compound & symmetry & system & method & result & experiment \\
\hline
Pd3Au3Ge2 & R-3m & at 4 GPa & DFT-PBEsol & density of states within about 0.2 eV of the Fermi level 0.400 states/eV per atom & - \\
rhombohedral Hg$_{2}$AsF & R3m & - & r²SCAN+rVV10 & density of states within about 0.2 eV of the Fermi level 0.222 states/eV per atom & - \\
orthorhombic V$_{3}$GeN & Cmcm & pressure: 7.5 GPa & DFT (LDA) & density of states within about 0.2 eV of the Fermi level 0.735 states/eV per atom & - \\
monoclinic TaTiSi$_{2}$ & P2$_{1}$/m & lattice fixed to that of HfTiSi$_{2}$ & DFT (LDA) & density of states within about 0.2 eV of the Fermi level 0.585 states/eV per atom & - \\
trigonal TiTaAlC & P-3m1 & - & DFT-PBE & density of states within about 0.2 eV of the Fermi level 0.274 states/eV per atom & - \\
orthorhombic Ir$_{3}$Co$_{5}$ & Cmm2 & - & DFT-PBE & density of states within about 0.2 eV of the Fermi level 1.382 states/eV per atom; spin polarisation near the Fermi level -12.12 %; largest spin moment on one atom 1.484 μB & - \\
bcc Fe & Im-3m & - & DFT-r2SCAN & density of states within about 0.2 eV of the Fermi level 0.751 states/eV per atom; mean Fermi velocity 4.447 10⁵ m/s; spin polarisation near the Fermi level -67.63 %; shear modulus (Hill average) 65.10 GPa; Young's modulus (Hill average) 174.8 GPa; elastic constant C11 230.2 GPa & shear modulus 81.6 GPa (293 K, soft), Young's modulus 200 GPa (bcc, 298 K), C11 237 GPa (bcc, 250 K) \\
cubic InMo$_{3}$ & Fm-3m & - & DFT-PBEsol & density of states within about 0.2 eV of the Fermi level 0.809 states/eV per atom; mean Fermi velocity 3.830 10⁵ m/s; shear modulus (Hill average) 40.98 GPa; Young's modulus (Hill average) 115.8 GPa; elastic constant C11 237.2 GPa; elastic constant C12 214.0 GPa & - \\
cubic TiH$_{2}$ (titanium hydride) & Fm-3m & lattice fixed to that of ZrH$_{2}$ & DFT-PBEsol & density of states within about 0.2 eV of the Fermi level 0.734 states/eV per atom; mean Fermi velocity 1.642 10⁵ m/s; elastic constant C11 54.19 GPa; elastic constant C12 41.69 GPa; elastic constant C44 -9.53 GPa & - \\
tetragonal CdSn$_{4}$S$_{2}$Te$_{3}$ & I4mm & - & rSCAN & density of states within about 0.2 eV of the Fermi level 0.151 states/eV per atom & - \\
tetragonal Ge$_{3}$C & P-4m2 & - & DFT-PBE & density of states within about 0.2 eV of the Fermi level 0.066 states/eV per atom & - \\
AlNi & R-3m & on the lattice of AlCu & AM05 & density of states within about 0.2 eV of the Fermi level 0.497 states/eV per atom; mean Fermi velocity 5.366 10⁵ m/s; largest spin moment on one atom 0.000 μB & - \\